DFT (PBEsol) gives randomly placed Pd atoms on Ni sites in NiSi (Pnma) (12.0 per 100 lattice sites, or 24% of the Ni sites) a minimum Pd–Pd nearest-neighbor distance of 2.72 Å, a d_min(Pd–Ni) of 2.65 Å, a d_min(Pd–Si) of 2.32 Å, a minimum Ni–Ni nearest-neighbor distance of 2.62 Å, a d_min(Ni–Si) of 2.21 Å and a minimum Si–Si nearest-neighbor distance of 2.54 Å.

DFT (PBEsol) predicts that the band of the symmetric Mo-N stretch of NH bonded to C and two Mo (mixed with the skeletal bend at C bonded to two C, Mo and N; one mode per cell) at the reacting site after the step aniline → NHPh* + H* (aniline dissociates at a bond to H) on clean Mo(110) surface (1.1 nm² per periodic cell) (remark: the product may have lower forms) has an average bond length for the stretching mode of 2.209 Å.

r2SCAN molecular dynamics gives the recoil ejection of F from the surface of fluorinated monoclinic ZrO2(-111), with 18.0 F per nm² (kick 25° from the outward normal at a random open azimuth to the F atom, which has 1 F-Zr bond to the surface and is outermost, 1.33 nm² cell at 0 K) (remark: not checked against measurements; a weaker kick sends it skimming sideways, and might free it in the end; from the kinematics of one elastic head-on hit from behind, so not a sputtering threshold) an E_min for He ions to deliver the threshold recoil of 14.6 eV, an E_min for Ne ions to deliver the threshold recoil of 8.38 eV, an E_min for Ar ions to deliver the threshold recoil of 9.59 eV, an E_min for Kr ions to deliver the threshold recoil of 13.9 eV, an E_min for Xe ions to deliver the threshold recoil of 19.0 eV and a threshold incident electron energy E_th for knock-on ejection of 68.0 keV.

DFT (PBEsol) predicts that Ni substituting for Al at the Σ3 (111)[1-10] symmetric tilt grain boundary in CsCl-type RuAl (6.49 solute atoms per nm²) (remark: the functionals differ on the solute's moment) has a moment on the Ni solute atom of 0.00 μ_B.

ωB97X-D3(BJ) gives the transition state of the gas-phase protolysis RhF5I + HI → RhF4I2 + HF (quartet path) an imaginary frequency ν‡ (absolute value) of 716 cm⁻¹, a Hirshfeld fragment charge (first reactant) of -0.27 e and a net spin population on the first reactant fragment of 3.02.

r2SCAN with a full core hole predicts that an O atom (neighbours Ga at 1.84 Å (which has 4 O), Ga at 1.85 Å (4 O), Ga at 2.13 Å (5 O)) in am-Ga2O3 (quenched structure 7, no defects, broadening of 1 eV, energy axis shifted so the ZnO peak matches experiment) (remark: such values missed their lab check; a learned potential made the glass) has a leading-edge position of the O K-edge XAS at σ_abs = 0.25 Mb of 532.59 eV, a center of gravity of the O K-edge absorption from 528 to 548 eV of 538.80 eV, an O K-edge XAS peak position (1st of 3 peaks) of 534.3 eV, a photon energy of O K-edge absorption peak 2 of 3 of 538.3 eV and an O K-edge XAS peak energy E_peak (3rd of 3) of 543.7 eV.

B2GP-PLYP-D3(BJ)//ωB97X-D3(BJ) predicts that gaseous Pt(OH)(hfac) (name: (hexafluoroacetylacetonato)(hydroxo)platinum) (remark: not checked against measurements) has a VIE of 9.44 eV, an adiabatic ionization energy of 8.81 eV, a VEA of 2.14 eV, an EA_adiab of 2.62 eV and an E(neutral) − E(anion) at the anion's equilibrium geometry of 3.48 eV.

hybrid DFT (HSE06) gives Au on Si's site next to In on Si's site in diamond cubic Si (Fd-3m) (charge -1, spin 1/2, about Cs symmetry, nucleus: In with 3 Si at 2.53 to 2.54 Å and 1 Au at 2.74 Å, part of the defect, 3.84 Å from the atom with the most spin) a Voronoi atomic spin population ρ of 0.005 electrons, a local s-channel spin population (PAW-sphere projection) of -0.002 electrons, a p-projected spin magnetization within the atom's PAW sphere of 0.003 electrons and an integrated d spin density inside the atomic PAW sphere of 0.009 electrons.

r2SCAN with HSE06 band edges predicts that Cr replacing In in InAl3As4 (P-43m, cubic) (atomically ordered alloy, each species in equilibrium with its pure elemental phase) (remark: not checked against measurements) has a formation energy (E_F = E_g/2) of 1.38 eV and a favored charge state for the Fermi level at the gap center of 0.00 e.

r2SCAN+rVV10 gives ZnEt2 adsorbed on GaN(10-10), with one NH2 on each top Ga and one H on each top N (coverage 1.01 per nm², intact) (remark: not checked against measurements) an adsorption energy (negative if bound) of -0.88 eV.

r2SCAN on HSE06 geometries predicts that F on O's site next to F on O's site in Si2N2O (Cmc21) (charge -1, spin 1/2, about Cs symmetry, nucleus: Si with 3 N at 1.74 to 1.77 Å, 2.94 Å from the atom with the most spin, mean of 2 alike) (remark: this charge is never the stable one; the isotropic part lacks core polarization) has an isotropic hyperfine interaction with the ²⁹Si nucleus of -13.9 MHz and an A_dip(²⁹Si) (A∥ = A_iso + 2A_dip) of -1.04 MHz.

RPBE//r2SCAN+rVV10 gives the reaction Sc(OCH3)3* + 3 H* (on O) → Sc vacancy holding 3 H + Sc(OCH3)3(g) at a top Sc atom (originally bonded to 5 O) on adsorbate-free Sc2O3(111) (bixbyite) (1.67 nm² slab cell) (remark: not checked against measurements) an energy cost of releasing the etch product from the surface into the gas phase of 3.13 eV.